{"formula": "hexagonal Hf2ReV3(0001) slab", "sg": "P6_3/mmc", "xc": "r2SCAN", "surface energy [J/m2]": 2.8}
{"formula": "TaMnSi", "sg": "Pnma", "case": "(101) surface", "xc": "r2SCAN", "surface energy [J/m2]": 2.9}
{"formula": "tetragonal CuIn3P2S2(001) slab", "sg": "P-4m2", "xc": "r2SCAN", "remark": "may be polar", "surface energy [J/m2]": 0.9}
{"formula": "tetragonal B16La15Pt44(001) slab", "sg": "P4/mmm", "xc": "r2SCAN", "surface energy [J/m2]": 1.2}
{"formula": "La2Ta2C3", "sg": "C2/m", "case": "(101) surface", "xc": "r2SCAN", "surface energy [J/m2]": 1.6}
{"formula": "Cu5InSi2Se8", "sg": "P1", "case": "(001) surface", "xc": "r2SCAN", "surface energy [J/m2]": 0.3}
{"formula": "LiBa2InTe3", "sg": "Cmce", "case": "(100) surface", "xc": "r2SCAN", "surface energy [J/m2]": 0.2}
{"formula": "orthorhombic AuGdO3(100) slab", "sg": "Pbcm", "xc": "r2SCAN", "surface energy [J/m2]": 0.9}